Computed values

Within rev-vdW-DF2, Ba2TeF2 (I4/mmm) is found to have an E_f of -3.17 eV/atom.